DFT results

a-(ZnO)<sub>0.722</sub>(Ga<sub>2</sub>O<sub>3</sub>)<sub>0.111</sub>(GeO<sub>2</sub>)<sub>0.167</sub> | r²SCAN+rVV10 (remark: a learned potential made the glass) | 300 K min. thermal conductivity (Cahill-Pohl): 0.96 W/(m K) | high-temperature amorphous limit of thermal conductivity (Cahill–Pohl): 1.1 W/(m K) | longitudinal wave velocity: 5.19 km s⁻¹ | shear wave velocity: 2.53 km s⁻¹
a-(Sc<sub>2</sub>O<sub>3</sub>)<sub>0.279</sub>(Al<sub>2</sub>O<sub>3</sub>)<sub>0.271</sub>(HfO<sub>2</sub>)<sub>0.45</sub> | r²SCAN+rVV10 (remark: a learned potential made the glass) | phonon heat capacity C<sub>v</sub>(500 K) in the harmonic approximation: 0.556 J/g·K | phonon heat capacity C<sub>v</sub>(600 K) in the harmonic approximation: 0.578 J/g·K